Computed values

According to r2SCAN+rVV10, SnOsS [P21/c] has a V/N of 18.2 Å³/atom.

At the r2SCAN+U level, monoclinic MnWICl4 [C2, #5] shows a V/N of 32.0 Å³/atom.